Calculated properties

| crystal | symmetry | system | theory | cubic forces at classical thermal displacements percent of harmonic | four phonon percent of heat carrying phonons scattering | tunnelling percent of conductivity |
|---|---|---|---|---|---|---|
| Co3Sb4O6F6 | #146 | 300 K | r2SCAN+U | 18 | 21 | 30 |
| Ni2Si(P2O7)2 | #15 | 600 K | r2SCAN+U | 18 | 27 | 47 |
| barium bismuth gallium oxide (BaBi2Ga2O7) | #5 | 600 K | r2SCAN | 25 | 27 | 37 |
| CrSnO2 | P63/mmc | at 300 K | r2SCAN+U | 16 | 12 | 1 |